crystal & symmetry & functional & ⟨d_NN⟩ (Na site, 10-fold coordination) [Å] \\
\hline
monoclinic NaHS & P21/m, monoclinic & DFT-PBEsol & 2.863 \\